DFT results

MoO(OH)* → MoO₂* + H* on the Si-terminated (101̄1) surface of hexagonal MoSi₂; rev-vdW-DF2 (remark: this method missed its lab check); activation barrier from the adsorbed reactant 0.64 eV
amorphous phosphosilicate with a 1:8 phosphorus-to-silicon atom ratio (represented by Si₃₂P₄O₇₄), reaction P=O + H2O → P(OH)-OH of one molecule with one P=O bond, bond with min. E_TS among those tested; r2SCAN on r2SCAN+rVV10 geometries (remark: barely checked against measurements; the glass is a bond-switching model; probably about 0.2 eV too low, to judge by coupled cluster on molecules); activation barrier (from the molecule's lowest state beside the bond) 1.28 eV